Within DFT (PBEsol), hexagonal PdTiSi [P-62m, no. 189] (remark: without LO-TO splitting) is found to have an ω_max(Γ) of 376 1/cm.
Mn2GaGe [Fm-3m] was studied in PET-OMat-S (machine-learned potential) (remark: without LO-TO splitting), where its ω_max(Γ) equals 228 1/cm.
trigonal Rh3P3I5Cl [P31m, no. 157] was studied in rVV10 (remark: without LO-TO splitting), where its ω_max(Γ) equals 404 1/cm.
Within DFT (PBEsol), ZnCd3Te4 [Pmm2] (remark: without LO-TO splitting) is found to have an ω_max(Γ) of 173 1/cm.
Experimentally, unstrained SnO2 (rutile, P42/mnm) has a highest zone-centre phonon of 782 cm⁻¹ (single crystal, B2g). rutile stannic oxide [P42/mnm, no. 136] ([110] axis strained uniaxially by -0.8%) was studied in r2SCAN meta-GGA (remark: without LO-TO splitting), where its ω_max(Γ) equals 772 1/cm.
rhombohedral Hg3MgS2Te2 [R3m, no. 160] was studied in DFT (PBEsol) (remark: without LO-TO splitting), where its ω_max(Γ) equals 275 1/cm.
Within HSE06 hybrid DFT, Au6Pd [P4/mmm] (remark: without LO-TO splitting) is found to have an ω_max(Γ) of 163 1/cm.
1T-tantalum diselenide ([11-20] axis strained uniaxially by -1.6%) was studied in rev-vdW-DF2 (remark: without LO-TO splitting), where its ω_max(Γ) equals 262 1/cm.
orthorhombic Zn6Au2CuNb3 [Cmmm, no. 65] ([010] axis strained uniaxially by -2.4%) was studied in CHGNet 0.3.0 (machine-learned potential) (remark: without LO-TO splitting), where its ω_max(Γ) equals 184 1/cm.
Within DFT (PBEsol), trigonal RuLiF6 [P312, no. 149] ((0001)-plane biaxial strain: -1.2%) (remark: without LO-TO splitting) is found to have an ω_max(Γ) of 644 1/cm.
monoclinic SrOBr [C2/m, no. 12] (under 1.5 GPa) was studied in DFT-LDA (remark: without LO-TO splitting), where its ω_max(Γ) equals 846 1/cm.
orthorhombic MnFe3B2 [Fmm2, no. 42] was studied in DFT (PBEsol) (remark: without LO-TO splitting), where its ω_max(Γ) equals 595 1/cm.
cubic Pt3Mo [Pm-3m, no. 221] was studied in r2SCAN meta-GGA (remark: without LO-TO splitting), where its ω_max(Γ) equals 170 1/cm.
orthorhombic AlInAsSb [Pmm2, no. 25] ([010] axis strained uniaxially by +2.4%) was studied in r2SCAN meta-GGA (remark: without LO-TO splitting), where its ω_max(Γ) equals 333 1/cm.
Within B1WC, tetragonal BiMgRb [P4/nmm, no. 129] ((110)-plane biaxial strain: -0.75%) (remark: without LO-TO splitting) is found to have an ω_max(Γ) of 250 1/cm.
Within HSE06 hybrid DFT, RbZnGaBr6 [P312] (remark: without LO-TO splitting) is found to have an ω_max(Γ) of 213 1/cm.